Computed values

At the WC level, the (001) surface of rock-salt TiN (Fm-3m) (12.6 Å film) (remark: doubtful: it includes the strain energy of another functional's geometry) shows a surface energy of 1.43 J m-2.